First-principles data

At the HSE06 level, Li11Na4Nb5O20 (I-4) shows a mass density of 3.24 g/cc.

According to r2SCANh, olivine-type Mg2S4Sn has a calculated bandgap of 3.35 eV. In the lab, it shows a band gap of 2.05 eV (orthorhombic, approximate).

At the PBE level, Ca2O6SbY (P2_1/c) shows a ΔHf of -2.67 eV per atom.

At the PBEsol+DMFT at 600 K, paramagnetic level, Fe2O5P (C2/c) (double counting: following, kelvin: 600) (remark: probably too wide) shows a PM-state E_gap (DMFT) of 4.2 eV.

At the r2SCAN level, Zr5SnSb3 (Cmcm) shows a volume per atom of 22.3 Å³/atom.

According to r2SCAN, CsHgLaTe3 (Cmcm) has a mass density of 5.84 g/cc, an energy above the convex hull of competing phases of -30 meV/atom and an energy of cohesion of 3.26 eV per atom.

According to r2SCAN+U, AgFe2Na3O6 (C2/m) has a max. atomic moment of 4.03 μB, a magnetization of 0.00 T and a lowest energy among non-FM spin configurations, referenced to FM of -2 meV per magnetic atom.

According to r2SCAN, MnAuSb (F-43m) has a center of gravity of the occupied Au d-projected DOS of -6.22 eV.

At the r2SCAN level, Th3Ni3Sn4 (I-43d) shows a mass density of 9.93 g/cc, an energy above the convex hull of competing phases of 20 meV/atom, an energy of cohesion of 5.12 eV per atom and a DOS at EF of 1.08 per eV per atom.

According to r2SCANh, LuO8RbW2 (P-3m1) has a volume per atom of 19.4 Å³/atom.

According to r2SCAN, Fe3Na2O6Tl (P1) has a ΔHf of -1.58 eV per atom.

At the r2SCAN level, CuHg3Te4 (P-43m) shows a volume per atom of 32.3 Å³/atom.

According to r2SCAN, CoFe2Ir2Rh (P-3m1) has a max. atomic moment of 3.36 μB, a magnetization of 1.73 T, a spin polarization ratio at the Fermi energy (absolute value) of 70 % and a lowest energy among non-FM spin configurations, referenced to FM of 21 meV per magnetic atom.

At the PBE level, Nd2ScSi2 (P4/mbm) shows a volume per atom of 24.1 Å³/atom.

At the r2SCAN level, CaO6Sr2W (Imm2) shows a magnetic moment of 0.00 Bohr magnetons per atom.

At the r2SCAN+U+rVV10 level, VTcCl6 (P-31c) shows a max. atomic moment of 2.30 μB, a magnetization of 0.00 T and a lowest energy among non-FM spin configurations, referenced to FM of -78 meV per magnetic atom.